Compound & Symmetry & Method & Result \\
\hline
C14H28CoN2O12 & P-1 & r²SCAN+U+rVV10 & K/μ 2.72; longitudinal sound velocity 3.98 km s⁻¹; transverse sound velocity 1.98 km s⁻¹; average speed of sound 2.22 km s⁻¹; Debye characteristic temperature 323 K; minimum phonon thermal conductivity 1.1 W/(m·K) \\
monoclinic TlNiS$_{2}$O$_{8}$ & #12 & r²SCAN+U & transport spin polarisation 100 % \\
quadruple perovskite Mn$_{4}$Cu$_{3}$TmO$_{12}$ & #204 & r²SCAN+U & Cu local moment (4f moments not included) -0.66 μB; Mn local moment (4f moments not included) 2.87 μB; O local moment (4f moments not included) -0.09 μB \\
orthorhombic NiMgSi$_{2}$ & #63 & r2SCAN & Mg-site V$_{zz}$ -1.77 ×10²¹ V/m²; EFG asymmetry parameter η at the Mg site 0.98; abs(C$_{Q}$) for Mg 8.50 MHz; highest-frequency Mg NQR line 2.25 MHz; Ni-site V$_{zz}$ -0.37 ×10²¹ V/m²; EFG asymmetry parameter η at the Ni site 0.52 \\